HISS predicts that C-site N complexed with H in the vicinity of the interface between SiO₂ and basal-plane 4H-SiC (depth 3.9 Å in the 4H-SiC, SiO₂ on Si-face (0001), interface 1) (remark: one site in one model; shallow levels aren't counted; the passivant doesn't stay bonded at the defect; its depth differs with its charge) has a stable charge state at the VBM of 4H-SiC of 2 e and an equilibrium defect charge with EF aligned to the bottom of the conduction band of 4H-SiC of 0.00 e.